DFT results

At the HISS level, NiAs-type SnCu ((0001)-plane biaxial strain: +2%) (remark: without LO-TO splitting) shows a highest optical phonon frequency at Γ of 234 cm^-1.
At the r²SCAN level, Sr2CaS3 (P-3m1) (remark: without LO-TO splitting) shows a highest optical phonon frequency at Γ of 293 cm^-1.
According to r²SCAN, trigonal InAl3N2As2 (P3m1) (P = 20 GPa) (remark: without LO-TO splitting) has a highest optical phonon frequency at Γ of 797 cm^-1.
At the GGA-PBEsol level, CoNi5 (P-62m) (remark: without LO-TO splitting) shows a highest optical phonon frequency at Γ of 307 cm^-1.
At the HSE06 level, rhombohedral CsNS3 (R3m) (remark: without LO-TO splitting) shows a highest optical phonon frequency at Γ of 854 cm^-1.
At the GGA-PBEsol level, rhombohedral Nb3Ta2Mo2 (R-3m) (remark: without LO-TO splitting) shows a highest optical phonon frequency at Γ of 231 cm^-1.
According to GGA-PBEsol, B2PAs (P-4m2) (at 4 GPa) (remark: without LO-TO splitting) has a highest optical phonon frequency at Γ of 776 cm^-1.
According to GGA-PBEsol, BaMg2In2 (I4/mmm) (remark: without LO-TO splitting) has a highest optical phonon frequency at Γ of 209 cm^-1.
At the MACE-MPA-0 (machine-learned potential) level, orthorhombic HfSi2GeS8 (Cmm2) (remark: without LO-TO splitting) shows a highest optical phonon frequency at Γ of 359 cm^-1.
At the LDA level, tetragonal Al2GeS (I-42d) ((110) biaxial strain, ε_∥ = -1.5%, ε_⊥ = 0) (remark: without LO-TO splitting) shows a highest optical phonon frequency at Γ of 407 cm^-1.
According to HSE06, tetragonal AgCuPS4 (I-4) (remark: without LO-TO splitting) has a highest optical phonon frequency at Γ of 556 cm^-1.
At the PET-OMat-S (machine-learned potential) level, TiAl3-type Pd3In (+0.75% axial strain in the [110] direction) (remark: without LO-TO splitting) shows a highest optical phonon frequency at Γ of 190 cm^-1.
At the HSE06 level, rhombohedral CsNaH2 (R3m) (remark: without LO-TO splitting) shows a highest optical phonon frequency at Γ of 802 cm^-1.
At the SevenNet-l3i5 (machine-learned potential) level, tetragonal MoPt2Co (P4/mmm) (remark: without LO-TO splitting) shows a highest optical phonon frequency at Γ of 226 cm^-1.
At the PET-OMat-S (machine-learned potential) level, monoclinic ZnCd3SSe2Te (Cm) (remark: without LO-TO splitting) shows a highest optical phonon frequency at Γ of 249 cm^-1.
According to GGA-PBEsol, rhombohedral Mg2Zn3Se5 (R3m) (remark: without LO-TO splitting) has a highest optical phonon frequency at Γ of 325 cm^-1.
According to r²SCAN, tetragonal HfTiAl2 (P4/mmm) (sheared by +4.5% between the [001] and [110] axes) (remark: without LO-TO splitting) has a highest optical phonon frequency at Γ of 329 cm^-1.
At the HSE06 level, cubic KTlGeCl6 (F-43m) (lattice fixed to that of CsKGeCl6) (remark: without LO-TO splitting) shows a highest optical phonon frequency at Γ of 312 cm^-1.
At the r²SCAN level, BeHF (I212121) (remark: without LO-TO splitting) shows a highest optical phonon frequency at Γ of 2068 cm^-1.
According to GGA-PBEsol, orthorhombic chromium tetraboride (CrB4) (Immm) ((001) biaxial strain, ε_∥ = +1.6%, ε_⊥ = 0) (remark: without LO-TO splitting) has a highest optical phonon frequency at Γ of 941 cm^-1.
According to GGA-PBEsol, Hf3Nb5Ru4 (I4/mmm) (+2% uniaxial strain along [001]) (remark: without LO-TO splitting) has a highest optical phonon frequency at Γ of 228 cm^-1.
At the r²SCAN level, BaSi6N8O (Imm2) (at 9 GPa) (remark: without LO-TO splitting) shows a highest optical phonon frequency at Γ of 1199 cm^-1.
At the GGA-PBEsol level, SrLaO4 (Cm) (+0.75% biaxial strain in the (100) plane) (remark: without LO-TO splitting) shows a highest optical phonon frequency at Γ of 1021 cm^-1.
According to r2SCAN+D4, orthorhombic RbAgH2I4 (I222) (remark: without LO-TO splitting) has a highest optical phonon frequency at Γ of 712 cm^-1.